Within HSE06 hybrid DFT, Ca$_4$PoTe$_3$ (No. 221) is found to have a calculated VBM–CBM gap of 2.26 eV.
Ca$_2$Pd (No. 140) was studied in BEEF-vdW, where its ΔE$_f$ equals -0.53 eV atom⁻¹.